Within r2SCAN+rVV10, the reaction O-H* + InCp → O-In* + CpH (InCp = (cyclopentadienyl)indium) on amorphous SiO2 with 4.1 OH per nm² (1.45 nm² cell) (remark: one patch of a glass that a learned potential made; the slab has a lower form) is found to have a Bader charge of the reacting H atom at the transition state of 0.48 e and a Bader charge of the reacting In atom at the transition state of 0.72 e.
An O atom (of a hydroxyl; neighbours Zn at 2.00 Å (which has 4 O), Ga at 2.17 Å (5 O), In at 2.17 Å (5 O); H at 0.977 Å; 0.98 Å from the defect) at interstitial H (charge -1; as a hydroxyl; nearest metals Zn at 2.3 Å, In at 2.6 Å, In at 2.7 Å, In at 2.8 Å and Ga at 2.9 Å) in low-density a-InGaZnO4 (ρ = 4.75 g/cm³) was studied in LAK on r2SCAN geometries (remark: such values missed their lab check; a learned potential made the glass; metals trap two of the electrons, and in HSE06 such forms are almost never as stable as charge +1; includes a lasting rearrangement of the glass), where its quadrupole coupling C_Q of ¹⁷O equals -6.50 MHz and its field-gradient asymmetry η equals 0.23.
Within r2SCAN+rVV10, the (110) 180° DW in polar Pca21-phase HfO2 (a twin that exchanges a and b, by the operation (b,a,-c)) is found to have a mean bond length of Hf (inside a domain) of 2.143 Å, a mean bond length of Hf (at the wall) of 2.146 Å and a mean bond length of Hf (at the moving wall's transition state) of 2.165 Å.